Computed values

formula  symmetry  system  functional  remark  result
γ-trititanium pentoxide  -  -  LDA  -  DOS within ~0.4 eV of EF 0.716 states/eV per atom
Zr3S  Cmcm  -  r2SCAN+SOC  doubtful: it includes the strain energy of another functional's geometry  formation energy from the elements -0.93 eV/atom
CdSnO2  Pm  V_{Cd}^× defect (site 3 of 3), 24-atom cell  vdW-DF2  -  calculated largest gap near EF 0.733 eV; calculated ε(lowest unoccupied) − ε(highest occupied) 0.733 eV
IrRh  Pmmn  (110) surface, 11.0 Å film  SevenNet-l3i5 (machine-learned potential)  -  surface formation energy 1.89 J/m²
Ga2Sc3InN6  P1  -  HSE06  -  ρ_calc 4.831 g/cm3; average nearest-neighbour interatomic distance 2.014 Å; cell parameter a 5.837 Å; lattice constant b 5.838 Å; lattice constant c 5.853 Å; mean In–neighbor distance (4 nearest neighbors) 2.157 Å
(11-20) CdGa4Sb4S surface  R3m  8.6 Å film  r2SCAN  -  E_vac − E_VBM 4.98 eV
TaCo2B4  Immm  (001) surface, 12.4 Å film  BEEF-vdW  -  calculated band gap 0.00 eV
LiBeN  P21/c  (001) surface, 4.7 Å film  HSE06  -  calculated band gap 2.13 eV
PdPt3Te5Se3  R3  -  r2SCAN  doubtful: differences from other cells or methods may come from unequal k-meshes, smearings or other settings  bulk modulus K 97 GPa
Au4Cu  I4/mmm  Pt_{Au} defect (next to 8 Au and 4 Cu), 1 in 20  HSE06  doubtful: the k-mesh, or the interpolation on it, may be too coarse  DOS within ~0.4 eV of EF 0.210 states/eV per atom
Cd2SnPbPAs3  P1  -  r2SCAN  -  volume per atom 28.4 Å3/atom
BaMg6Zn4  P-6m2  Ba_{i}^× defect, 33-atom cell, from the pure elements  PBEsol  -  defect formation energy 2.20 eV
W3Ga  Pm-3n  Zn_{Ga} defect, 1 in 8  r2SCAN  -  substitution energy E_sub 0.51 eV
Sr2FeNbO6 (strontium iron niobate)  Fm-3m  -  r2SCAN  -  cell parameter a 7.954 Å
GdOs2Si2  I4/mmm  Mo_{Os} defect, 1 in 10  PBEsol+U  -  DOS within ~0.4 eV of EF 0.597 states/eV per atom; spin polarisation near the Fermi level -3.04 %; total magnetization of the cell 35.74 μB; maximum atom-resolved spin moment 6.909 μB
ordered Ba0.75Sr0.25  P-6m2  -  OFR2  doubtful: it includes the strain energy of another functional's geometry  formation energy from the elements 0.03 eV/atom